DFT results

## one scandium atom incorporated substitutionally on the silicon sublattice of tetragonal MoSi2 at 2.3 Å below the Mo/Si-terminated (110) surface
RPBE on rescaled rev-vdW-DF2 geometries results
remark: the same calculation in rev-vdW-DF2 missed its lab check on pure metals
energy to replace one silicon atom with scandium using the elemental solids as reservoirs: 1.19 eV
E_seg (vs. equivalent site 4.5 Å deep, negative when this site is preferred): -0.06 eV

## Mo substituted for one N atom 0.8 Å below the N-terminated ε-TaN(10-11) surface, Mo moves off-site on relaxation
RPBE on rescaled rev-vdW-DF2 geometries results
remark: the same calculation in rev-vdW-DF2 missed its lab check on pure metals
ΔE_sub for Mo replacing N, bulk Mo and gas-phase NH3 − 3/2 H2 references: 2.32 eV

## Ru_Ti in C49-TiSi2(021) (Si termination, site depth 1.3 Å), a < c < b setting
r2SCAN+rVV10 on rescaled rev-vdW-DF2 geometries results
remark: the same calculation in rev-vdW-DF2 missed its lab check on pure metals; the real surface would probably be partly covered by its own adatoms
energy to replace one titanium atom with ruthenium using the elemental solids as reservoirs: 1.18 eV
E_seg (vs. equivalent site 4.5 Å deep, negative when this site is preferred): -0.69 eV